formula  space group  method  formation energy [eV per atom]
ordered Sr₀.₅Ca₀.₅SnO₃  Imm2, No. 44  PBEsol  -2.34